Simulation summary

We ran DFT-PBEsol on Cu substituting for Ni in TaNi3 (Pm-3n) (1 in 24) and found that its density of states within about 0.4 eV of the Fermi level is 0.831 states/eV per atom.
When Sc3NiCu2 (Cmmm, orthorhombic) is calculated with DFT (r2SCAN), the density of states within about 0.4 eV of the Fermi level is 0.661 states/eV per atom.
When Zn substituting for Au in Sr2Au (I4/mcm) (1 in 8) is calculated with DFT-PBEsol, the density of states within about 0.4 eV of the Fermi level is 0.818 states/eV per atom.
When nickel-site lithium (Li_Ni) (next to 1 Co and 11 Ni) in CoNi8 (I4/mmm, tetragonal) (1/24 substitution) is calculated with DFT-PBEsol, the density of states within about 0.4 eV of the Fermi level is 1.347 states/eV per atom, the spin polarisation near the Fermi level is -64.52 %, the net spin moment of the cell is 18.71 μB and the largest spin moment on one atom is 1.805 μB.